Computed values

[r2SCAN+rVV10] Sc-substituted wurtzite GaN (16.7% cation-site substitution), (0001) film at -2% biaxial strain, one quasi-random Ga40Sc8N48 cell (remark: not checked against measurements): stiffened longitudinal acoustic velocity along c = 7.94 km s⁻¹
[r2SCAN+rVV10] amorphous Si3N4, reaction Si-N + HF → Si-F + H-N of one molecule with one Si-N bond, at one 1.75 Å bond picked as typical, with the attacked Si bonded to 4 N, and the leaving N to 3 Si at angles of 113° and 123° to the bond (remark: this method missed its lab check on reaction energies; a learned potential made the glass; other bonds change too; the molecule splits at another bond first; the attacked bond doesn't fully break): Gibbs energy of reaction ΔrG (25 °C, all partial pressures 1 bar) = 0.39 eV, Gibbs energy of reaction ΔrG (400 °C, all partial pressures 1 bar) = 1.01 eV, Gibbs energy of reaction ΔrG (900 °C, all partial pressures 1 bar) = 1.81 eV
[r2SCAN+rVV10] clean (0001)-oriented α-Al₂O₃ surface, surface O atom (bonded to 2 Al, and to Si of the adsorbate; 0.1 Å above the adsorbate-free surface's top heavy atom) beside reacted SiH2Cl2 (split into SiH2 (on O) and 2 × Cl (on Al)), coverage 0.73 per nm² (remark: other products may be lower): distance from O to its nearest bonded Al neighbour = 1.90 Å, max. O-Al bond distance = 1.91 Å, d(O–Si_ads) = 1.70 Å
[RPBE-D3//r2SCAN+rVV10] RuO4 adsorbed on bare Cu2O(111), coverage 0.81 per nm², intact (remark: not checked against measurements; partly dissociated, with a bond stretched by over 18%; a bond of the surface opens): Ead (negative values indicate attraction to the surface) = -1.04 eV
[optB88-vdW//rev-vdW-DF2] surface reaction cyclo[C(CHCH₂)CHCH(O)CHCHCH](ads) → cyclo[C(CCH₂)CHCH(O)CHCHCH](ads) + H(ads) on Mo(111) (remark: the same calculation in rev-vdW-DF2 missed its lab check): activation energy (Ea) relative to the adsorbed reactant state = 0.87 eV
[RPBE//rev-vdW-DF2] AlH(CH₃)I(ads) → AlHI(ads) + CH₃(ads) on γ-TiAl(110) with Al termination (remark: this method puts whole depositions too far uphill): reaction energy with each species adsorbed separately = 0.27 eV
[r2SCAN-D4//ωB97X-D3(BJ)] dissociative attachment process e + RuO(OH)₂ → O⁻ + Ru(OH)₂ in the gas phase (remark: not checked against measurements; a ground state's spin is unsure): Eth (thermochemical, 0 K) = 3.66 eV
[PBEsol] monoclinic HfO₂ (#14), molybdenum incorporated on the hafnium sublattice, charge +2: d(Mo–O) for the 4th–5th nearest O atoms = 2.02 Å, bond-stretching force constant k between Mo and its 4th through 5th closest O atoms = 4.6 eV/Å², d(Mo–O) for the 6th nearest O atom = 2.15 Å, Mo–O stretching force constant for the 6th nearest O atom = 1.1 eV/Å², d(Mo–O) for the 7th nearest O atom = 2.23 Å, Mo–O stretching force constant for the 7th nearest O atom = -2.4 eV/Å²
[LAK on r2SCAN geometries] amorphous multicomponent oxide with In, Ga and Zn cations in a mole ratio of 2:1:1, O atom (bonded to 1 In, 1 Ga and 2 Zn; 3.87 Å from the defect) at interstitial H (charge -1; as H on metal; nearest metals In at 1.8 Å, In at 1.9 Å, Ga at 2.8 Å, In at 3.4 Å and Ga at 3.5 Å) (remark: such values missed their lab check; a learned potential made the glass; usually not the lowest form at this charge): ¹⁷O QCC (C_Q) = -2.79 MHz
[ωB97M-V//ωB97X-D3(BJ)] H⁺ ejection from gaseous CF₃CH=CHF under electron impact (products: CF₃CHCF + H⁺ + 2 e⁻), parent molecule: (E)-1,3,3,3-tetrafluoropropene: Eth (thermochemical, 0 K) = 18.33 eV
[r2SCAN + T-matrix and Boltzmann transport] bixbyite In₂O₃, copper interstitial defect, charge +1, no free-carrier scattering, 1e20 defects/cm³ (remark: this method missed its lab check on dopants that give free carriers; the defect's scattering is probably a little low; rough, as an atom is too loosely held to be harmonic): average inverse relaxation time for phonon-defect scattering at 0.5 THz (force-constant change ΔK only) = 0.70 ns⁻¹, average inverse relaxation time for phonon-defect scattering at 1 THz (force-constant change ΔK only) = 19 ns⁻¹, average inverse relaxation time for phonon-defect scattering at 1.5 THz (force-constant change ΔK only) = 190 ns⁻¹, average inverse relaxation time for phonon-defect scattering at 2 THz (force-constant change ΔK only) = 220 ns⁻¹, average inverse relaxation time for phonon-defect scattering at 3 THz (force-constant change ΔK only) = 100 ns⁻¹, average inverse relaxation time for phonon-defect scattering at 4 THz (force-constant change ΔK only) = 73 ns⁻¹
[r2SCAN+rVV10//rev-vdW-DF2] the reaction CH2CHC* → CHCHC* + H* on Sc/Si-terminated ScSi(010) (axes c < a < b) (remark: the same calculation in rev-vdW-DF2 missed its lab check): activation energy (Ea) relative to the adsorbed reactant state = 0.88 eV